Q: What does CCSD(T)//ωB97X-D3(BJ) give for the gas-phase dissociative ionization e⁻ + 1,3-C4F6 → CF2CFCFCF⁺ (rearranged) + F + 2 e⁻ (parent molecule: hexafluoro-1,3-butadiene)?
A: The thermochemical threshold energy at 0 K is 12.61 eV.

Q: What does PBE0-D3(BJ)//ωB97X-D3(BJ) give for the gas-phase dissociative ionization e⁻ + AlH(OiPr) → Al(OiPr) + H⁺ + 2 e⁻ (remark: not checked against measurements)?
A: The thermochemical threshold energy at 0 K is 15.11 eV.

Q: What does ωB97M-V//ωB97X-D3(BJ) give for the reaction CoHCl₂(g) + e⁻ → CoCl₂⁺(g) + H⁻(g) + e⁻ (remark: not checked against measurements)?
A: The thermochemical threshold energy at 0 K is 11.15 eV.

Q: What does r2SCAN-D4//ωB97X-D3(BJ) give for the gas-phase dissociative ionization e⁻ + TiMeCl3 → TiCl3 + CH3⁺ + 2 e⁻ (remark: not checked against measurements)?
A: The thermochemical threshold energy at 0 K is 12.45 eV.

Task: estimate the B2GP-PLYP-D3(BJ)//ωB97X-D3(BJ) result for the gas-phase ion-pair formation e⁻ + CF3CF=CH2 → CF3⁻ + CH2=CF⁺ + e⁻ (parent molecule: 2,3,3,3-tetrafluoropropene) (remark: not checked against measurements).
Answer: thermochemical threshold energy at 0 K 11.61 eV

Q: What does ωB97M-V//ωB97X-D3(BJ) give for the reaction CoH(CO)₂(g) + e⁻ → Co(CO)₂⁺(g) + H⁻(g) + e⁻ (remark: not checked against measurements)?
A: The thermochemical threshold energy at 0 K is 8.13 eV.

Task: estimate the CCSD(T)//ωB97X-D3(BJ) result for the gas-phase DEA reaction AsH₂(NCO) + e⁻ → AsH(NCO) + H⁻ (remark: not checked against measurements).
Answer: thermochemical threshold energy at 0 K 2.22 eV

Q: What does PBE0-D3(BJ)//ωB97X-D3(BJ) give for the gas-phase ion-pair formation e⁻ + AlH2(iBu) → AlH2⁻ + iBu⁺ (rearranged) + e⁻ (remark: not checked against measurements)?
A: The thermochemical threshold energy at 0 K is 8.59 eV.